We ran r2SCAN meta-GGA on LiCl (P63mc) and found that its spontaneous polarization P$_s$ is 29.1 μC cm⁻², its upper bound on the polarization switching barrier is 17.2 meV per atom, its upper bound on the polar well depth is -1.4 meV per atom, its ideal polarisation reversal field (upper limit) is 13.0 MV/cm and its total-energy difference E(nonpolar reference) − E(polar) is 17.2 meV per atom. When VP$_2$O$_7$ (Fdd2, #43) is calculated with r2SCAN+U, the spontaneous polarization P$_s$ is 43.1 μC cm⁻² and the upper bound on the polarization switching barrier is 76.6 meV per atom. We ran r2SCAN+U on CaLaCr$_2$O$_6$ (Pmn2$_1$, #31) and found that its spontaneous polarization P$_s$ is 3.4 μC cm⁻² and its upper bound on the polarization switching barrier is 18.5 meV per atom. We ran r2SCAN+U on CoIn2SnO6 (R3) and found that its spontaneous polarization P$_s$ is 86.6 μC cm⁻² and its upper bound on the polarization switching barrier is 126 meV per atom.